DFT results

HSE06 gives a vacancy–Cl defect pair (V$_{O}$–Cl$_{O}$) in monoclinic ZrO$_2$ (charge 0, spin 1/2, on the O site with 3 Zr at a mean 2.09 Å and the O site with 3 Zr at a mean 2.09 Å, about C1 symmetry, nucleus: Zr with 6 O at 2.03 to 2.32 Å, 4.01 Å from the atom with the most spin) a Voronoi atomic spin population ρ of -0.051 electrons, a N$_s$↑ − N$_s$↓ in the atom's PAW sphere of -0.006 electrons, a p-orbital spin population in the atom's PAW sphere of -0.001 electrons and a d-orbital spin population in the atom's PAW sphere of -0.028 electrons.

r2SCAN predicts that B on Si's site at the Si core of the 90° Shockley partial in SiC (space group F-43m) (Burgers vector 1/6⟨112⟩, line along ⟨110⟩, glide plane (111), core structure: glide set, with the double-period reconstruction, one defect per 12.3 Å of line) has a shortest interatomic distance from B in the bulk crystal (charge state -1) of 1.77 Å and a Löwdin charge of B in the bulk, charge state -1 of 0.10 e.

PBEsol on HSE06 geometries gives C on O's site next to Ge on Al's site in alpha-Al2O3 (space group R-3c) (charge 0, spin 1/2, about C1 symmetry, nucleus: O with 1 Ge at 1.89 Å and 3 Al at 1.89 to 1.97 Å, 2.92 Å from the atom with the most spin) a ¹⁷O A$_{iso}$ of -8.05 MHz, a ¹⁷O dipolar hyperfine coupling T (A∥ = a$_{iso}$ + 2T) of -3.04 MHz, a nuclear quadrupole coupling constant of ¹⁷O of -3.39 MHz and a Voronoi atomic spin population ρ of 0.018 electrons.

r2SCAN predicts that interstitial Hf (Hf$_{i}$) in InP (at the lowest point of the migration energy curve) (remark: this method missed its lab check) has a trace of the relaxation volume tensor for q = +2, E$_F$ at the VBM of 29.6 Å^3 and an Ω$_{rel}$ for q = +2 with E$_F$ at the conduction-band minimum of 56.9 Å^3.

r2SCAN gives Sn hopping between interstitial positions in V$_2$AlC (space group No. 194) a local magnetic moment on Sn in the transition state of 0 Bohr magnetons, a transition-state relaxation volume of 24.2 Å^3, a shortest Sn-Al interatomic distance at the saddle point of 2.44 Å and a shortest Sn-V interatomic distance at the saddle point of 2.56 Å.

rev-vdW-DF2 predicts that an ordered monolayer of the thiol C12H10S (R-SH → RS* + ½ H2, R = biphenyl-4-yl) on bare RuAl(110) (3.19 molecules per nm², 2 per cell) (remark: this kind of calculation missed its lab check; r2SCAN+rVV10's magnetism here may be an artefact; such tilts were far too large; a ring has leant over, and binds through its carbons) has an average tail tilt angle from the surface normal of 47.5 deg.

r2SCAN gives an In atom (bonded to 6 O; 3.80 Å from the defect) (the higher in shift of 2 such) at an O vacancy holding one H (charge +1; as H on metal; the missing O was bonded to 3 In; nearest metals In at 2.0 Å, In at 2.3 Å, In at 3.4 Å, In at 3.6 Å and In at 3.8 Å) in amorphous In-Zn-O with In:Zn = 2:1 (remark: not checked against measurements; a learned potential made the glass; without the cell's charged background, about 0.2 eV higher per unit of positive charge; with the core hole its sign may differ) an initial-state In 1s core-level binding energy shift relative to the In average in the defect-free film of 0.13 eV and an initial-state In 1s core-level binding energy shift relative to the same atom in the defect-free structure of -0.02 eV.

r2SCAN on HSE06 geometries predicts that C on B's site next to Mg on B's site in BN (space group F-43m) (charge +1, spin 1/2, about Cs symmetry, nucleus: Mg with 4 N at 1.83 to 1.85 Å, part of the defect, 1.85 Å from the atom with the most spin) (remark: the isotropic part lacks core polarization) has an isotropic hyperfine constant a(²⁵Mg) of 4.67 MHz and an axial component b of the ²⁵Mg hyperfine tensor (A$_∥$ = A$_{iso}$ + 2b) of -2.92 MHz.

BEEF-vdW on rev-vdW-DF2 geometries predicts that an ordered monolayer of the amine C8H19N (R-NH2 → RNH2*, R = octyl) on bare rutile GeO2(110) (remark: not checked against measurements; sensitive to the slab's thickness; a small difference, which magnifies errors; at one density or more, not every molecule is bonded to the surface) has a ΔE$_{rxn}$ per additional molecule for a coverage change from 3.74 to 4.20 nm⁻² (exothermic if negative) of -2.0 eV.

TASK on r2SCAN geometries gives Mn-doped 4H-SiC (P6₃mc, 3.0×10²¹ cm⁻³, 6.25% of C sites substituted) (supercell with periodic neutral dopants, hexagonal site, 4 nearest-neighbour Si, lattice vectors of the undoped host (r2SCAN), site symmetry m, scalar-relativistic (no SOC)) (remark: not checked against measurements; another form is close in energy, and other methods may prefer it) an average minority-spin Mn d-level energy in the conduction band above the valence-band edge of 4.38 eV, a bottom of the minority-spin Mn d level in the conduction band above the valence band edge of 2.62 eV, an upper edge of the minority-spin Mn d resonance in the conduction band relative to the VBM of 7.36 eV, an electron occupancy of the spin-down (minority) Mn d level in the conduction band of 0.0 % and a percentage of the minority-spin Mn d level in the conduction band residing on the Mn atom of 49 %.

DD-PBE0 on HSE06 geometries predicts that a H–Li defect pair (H$_{i}$–Li$_{Ga}$) in GaN (charge 0, spin 1/2, about Cs symmetry, nucleus: Ga with 4 N at 1.93 to 1.98 Å and 1 Li at 2.69 Å, 1.98 Å from the atom with the most spin) has a C$_Q$(⁶⁹Ga) of 20.1 MHz and a Voronoi atomic spin population ρ of -0.003 electrons.

r2SCAN+rVV10 gives wurtzite AlN alloyed with Ca and Zr at 8.33% and 8.33% of the cation sites, respectively ((0001) film, 0% biaxial strain, Al$_{40}$Ca$_4$Zr$_4$N$_{48}$ SQS cell, homogeneous polarization switching via the h-BN-like structure) (remark: not checked against measurements) an energy barrier to polarisation reversal, ΔE$_b$ of 362.6 meV per formula unit, an end-point energy difference of the switching path (final minus initial) at fixed dopant arrangement of 15.1 meV per formula unit and a spontaneous polarization P$_s$ (half the switched charge along c) of 122.1 μC cm⁻².

HSE06 predicts that a vacancy–Si defect pair (V$_{O}$–Si$_{Hf}$) in ordered Hf$_{0.5}$Zr$_{0.5}$O$_2$ (space group No. 7) (at an O site coordinated by 2 Hf and 1 Zr (mean distance 2.11 Å), magnetic moment 1 μB in charge state -1 and 0 μB in charge state -2) (remark: it has rearranged away from the named sites; such values missed their lab check) has a reorganization energy in charge state -1, from the optimized geometry of charge state -2 of 1.01 eV, a dimensionless Huang–Rhys coupling constant S for the defect relaxing in charge state -1 from its charge -2 geometry of 38, an effective phonon energy at charge -1, -1/-2 configuration coordinate of 21 meV, a reorganization energy in charge state -2, from the optimized geometry of charge state -1 of 0.91 eV, a dimensionless Huang–Rhys coupling constant S for the defect relaxing in charge state -2 from its charge -1 geometry of 25 and an effective phonon energy at charge -2, -1/-2 configuration coordinate of 29 meV.

r2SCAN predicts that wurtzite GaN with Zn on 25% of the cation sites and Sn on 25% of the cation sites (stress-free, one quasi-random Ga24Zn12Sn12N48 cell, single domain) (remark: not checked against measurements; the gap is narrow, which makes responses unsure) has an elastic constant C$_{11}$ of 289 GPa, an elastic constant C$_{12}$ of 119 GPa, an elastic constant C$_{13}$ of 92 GPa, an elastic constant C$_{33}$ of 316 GPa and an elastic constant C$_{44}$ of 74 GPa.

PW6B95-D3(BJ)//ωB97X-D3(BJ) gives the gas-phase protolysis MoOCl4 + CH3CH2OH → MoO(CH3CH2O)Cl3 + HCl (remark: the same calculation in ωB97M-V missed its lab check on transition metals' reaction enthalpies) a heat of reaction ΔH at 298 K of -36.6 kJ mol⁻¹.

r2SCAN gives Pt on Si's site next to interstitial Li in diamond cubic Si (space group Fd-3m) (net spin 1 μB at charge 0 and 2 μB at charge -1) (remark: the spin is unsure) a configuration-coordinate difference ΔQ between the q = 0 and q = -1 equilibrium geometries of 1.43 amu^½ Å and a ΔR$_{max}$ between charge states 0 and -1 of 0.09 Å.

RPBE//rev-vdW-DF2 gives SiH3N(CH3)2 adsorbed on Si-terminated C54-TiSi2(111) precovered with 10.3 Cl per nm² (1.36 nm² cell) (remark: the same calculation in rev-vdW-DF2 missed its lab check on clean surfaces; the surface itself rearranges; the layer rearranges into a lower form than its reference; it may split as it lands; an adsorbed state may be short-lived; the layer has a lower arrangement that the search missed; may include a further rebuilding of the surface; it binds differently on the clean surface) an adsorption energy difference from the bare surface (positive if weaker) of 0.53 eV.

PBEsol on rescaled r2SCAN geometries predicts that interstitial S (S$_{i}$) in TaSi$_2$ (space group No. 180) (S kicks out one Si and occupies its site, H$_2$S and H$_2$ partial pressures of 1 bar each, neglecting compound formation) (remark: not checked against measurements) has a log10 of the sulfur solubility (atoms per host atom) at 100 °C of -70.7, a log10 of the sulfur solubility (atoms per host atom) at 400 °C of -40.2 and a log10 of the sulfur solubility (atoms per host atom) at 800 °C of -26.0.

PBEsol on HSE06 geometries gives a Zn vacancy with added H (charge +2; spin moment 1 μB; 2.5 Å into the amorphous InGaZn4O7 from the interface; nearest its centre are O at 1.4 Å, Ga at 1.4 Å and O at 1.9 Å) in a stack of a-HfO$_2$-coated a-InGaZn$_4$O$_7$ (remark: atoms' shifts narrowly missed their lab check; one small model of the interface; includes a wider rearrangement of the stack; atoms move off their sites; the passivant doesn't stay bonded at the defect) a defect-induced initial-state ΔE$_B$(O 1s) for one atom at a distance of 2.6 Å from the defect center of -0.08 eV, a defect-induced initial-state ΔE$_B$(O 1s) for one atom at a distance of 2.8 Å from the defect center of -0.20 eV, a defect-induced initial-state ΔE$_B$(O 1s) for one atom at a distance of 3.0 Å from the defect center of 2.95 eV, a defect-induced initial-state ΔE$_B$(In 3d) for one atom at a distance of 3.3 Å from the defect center of 0.23 eV, a defect-induced initial-state ΔE$_B$(Zn 2p) for one atom at a distance of 3.5 Å from the defect center of -0.24 eV and a defect-induced initial-state ΔE$_B$(O 1s) for one atom at a distance of 3.9 Å from the defect center of 0.36 eV.

HSE06 on r2SCAN geometries predicts that an O atom (bonded to 3 In; 3.08 Å from the defect) at an O vacancy (charge 0; the missing O was bonded to 4 In; nearest metals In at 1.7 Å, In at 2.1 Å, In at 2.1 Å, In at 2.3 Å and Ga at 3.3 Å) in amorphous In-Ga-Zn oxide (In:Ga:Zn = 3:2:1) (remark: such values missed their lab check; a learned potential made the glass) has a ¹⁷O quadrupole coupling C_Q (eQV_zz/h) of 6.17 MHz.

PBEsol gives the band of the Hf-O stretch of O bonded to Hf and Si (mixed with the motion of the slab's own bonds; one mode per cell) at the reacting site after the step O-H* + Hf(NMe2)4 → O-Hf(NMe2)3* + HNMe2 on Si$_{0.5}$Ge$_{0.5}$(100) surface with OH on the dimer Si and H on the dimer Ge, in a zigzag pattern along each row (1.2 nm² supercell) (remark: not checked against measurements; one random arrangement of the alloy; the product may have lower forms) an absolute IR intensity A per cell (E-field perpendicular to the surface) of 9.0 km/mol.

r2SCAN + transition-state theory predicts that O interstitial in amorphous In-Ga-Zn-O (In:Ga:Zn = 3:1:2) (average over sites) (remark: a learned potential made the glass; not checked against measurements; it may sooner change its charge at most sites; a lower hop is often missed) has a log10 Γ for the lowest-barrier hop of the O–O bond onto a different pair of O, Γ in s⁻¹, q = 0, 100 °C of -0.1, a log10 Γ for the lowest-barrier hop of the O–O bond onto a different pair of O, Γ in s⁻¹, q = 0, 250 °C of 3.7 and a log10 Γ for the lowest-barrier hop of the O–O bond onto a different pair of O, Γ in s⁻¹, q = 0, 400 °C of 5.8.

TASK on r2SCAN geometries gives InN:S (P6₃mc) with [S] = 8.9×10²⁰ cm⁻³ (2.78% of N sites) (periodically repeated neutral dopants, lattice constants fixed at the undoped r2SCAN values, no SOC) (remark: the same calculation in HSE06 missed its lab check) a theoretical carrier-induced bandgap shift at matched electron density (undoped host, uniform neutralising background) of -0.047 eV, a blue shift of the absorption edge of the undoped host at the same electron concentration in jellium of 1.662 eV, an optical mass m$_{opt}$ with the donors replaced by host atoms and jellium at the same free-electron count of 0.391 mₑ and an unscreened Drude plasma energy with the dopants replaced by jellium at the same free-electron density of 1.77 eV.

r2SCAN+rVV10 on rescaled r2SCAN geometries predicts that He hopping between interstitial positions in RhSi (space group No. 62) (He kicks out Si and takes its lattice site en route) (remark: not checked against measurements) has an activation barrier for 3D migration neglecting zero-point vibrational energy of 1.28 eV and a 3D diffusion barrier with r2SCAN zero-point correction of 1.23 eV.